TiPbO4 (space group I4_1md) by HSE06 -> computed E_gap 2.69 eV
InSbBr6 (space group C2) by r2SCAN+rVV10 -> density 4.60 g/cc, energy above the convex hull of competing phases 15 meV per atom, atomization energy per atom 2.61 eV per atom
HgRb2O2 (space group I4/mmm) by HSE06 -> computed E_gap 3.47 eV
Mn5Co3 (space group Cmmm), (100) surface by RPBE -> RPBE adsorption energy of N -0.91 eV
CdSiAsP (space group I2_12_12_1), (102) face by r2SCAN -> VBM depth below vacuum 5.44 eV
InZr3N (space group Cmcm) by r2SCAN+rVV10 -> magnetic moment 0.00 μB per atom
NiTb3Si2 (space group Pnma) by r2SCAN (remark: 4f moments left out; the magnetic order is undecided) -> largest atomic magnetic moment 0.09 Bohr magnetons, μ_0M_s 0.08 T, absolute value of the spin polarization at EF 18 %
Sn3BaO4 (space group P-62c), neutral vacant Sn site (Va_Sn), tin-rich environment by r2SCAN -> formation energy E_f 3.72 eV
Al15PdY16O48 (space group P-1), (120) face by r2SCAN -> γ_surf 1.61 J m⁻²
AlMn3Nb2 (space group P6_3/mmc), NSP calculation by r2SCAN -> G 89.7 GPa, E 237 GPa
Zn15Au2Nd2 (space group R-3m) by r2SCAN (remark: 4f moments left out) -> magnetic moment 0.00 μB per atom
RuMo2Se4 (space group P-1) by HSE06 -> computed E_gap 0.86 eV [lab value: RuMo2Se4 (Chevrel phase, R-3): band gap 1.3 eV]
ordered Mg0.5Cd0.5GeP2 (space group I-4), (001) face by r2SCAN -> γ_surf 0.90 J m⁻²
SnAgSc (space group P-62m), (10-10) face by r2SCAN -> γ_surf 1.25 J m⁻²
ordered Mg0.4Hg0.2Zn0.4Se (space group I-4m2) by r2SCAN+rVV10 -> computed direct gap Eg^dir 1.39 eV
Mg4YPr (space group F-43m), (111) face by r2SCAN -> molecular H2 adsorption energy (DFT, r2SCAN) -0.15 eV